Ca- and Nb-codoped o-ZrO2 (Pca2₁), Ca at 3.12% and Nb at 6.25% of the cation sublattice, σ = 0, single SQS configuration, Zr29Nb2CaO64 by DFT-LDA (remark: not checked against measurements) → lattice constant a 5.212 Å, lattice constant b 5.011 Å, lattice constant c 5.030 Å
adsorbed MoCl5 on Mo(321) by detailed balance with unit sticking on r2SCAN+rVV10//rev-vdW-DF2 (remark: the same calculation in rev-vdW-DF2 missed its lab check on binding energies; some starts fell apart, so it may be short-lived) → log10 of the desorption rate constant in s⁻¹ (200 °C) -62.2, log10 of the desorption rate constant in s⁻¹ (300 °C) -48.2, log10 of the desorption rate constant in s⁻¹ (400 °C) -38.4
a-InGaZnO4 (cooling rate 270 K/ps), Ga atom (bonded to 4 O at 1.83 to 1.88 Å), defect-free quenched configuration #4 by DFT (r2SCAN) (remark: such values missed their lab check; a learned potential made the glass) → quadrupole coupling C_Q of ⁷¹Ga -17.7 MHz, field-gradient asymmetry η 0.19
amorphous In-Ga-Zn oxide (In:Ga:Zn = 4:1:1), O atom (bonded to 3 In; 2.68 Å from the defect) at an O vacancy (charge +2; the missing O was bonded to 4 In; nearest metals In at 2.2 Å, In at 2.2 Å, In at 2.7 Å, In at 3.4 Å and In at 3.7 Å) by DFT (r2SCAN) (remark: such values missed their lab check; a learned potential made the glass; includes a lasting rearrangement of the glass) → quadrupole coupling C_Q of ¹⁷O 4.76 MHz, field-gradient asymmetry η 0.56